Calculated properties

Li2ScInBr6 [P21, No. 4] / r²SCAN+rVV10 / density 3.94 g cm⁻³ / energy above the convex hull of competing phases 40 meV/atom / E_coh 3.48 eV per atom